Calculated properties

When a surface Mg atom (bonded to 5 O, and to F of the adsorbate; level with the adsorbate-free surface's top heavy atom; one of 3 alike) beside intact adsorbed hexafluorobutadiene on bare MgO(100) (coverage 0.71 per nm²) is calculated with r2SCAN ΔSCF on r2SCAN+rVV10 geometries (remark: its lab check passed, but had no case like this; its calibration, in a metal, may not carry over; at best metastable, as a reacted form is lower), the Mg 2p3/2 core ionization energy (relative to the vacuum level of the surface with no adsorbate, calibrated using one experimental peak) is 54.06 eV.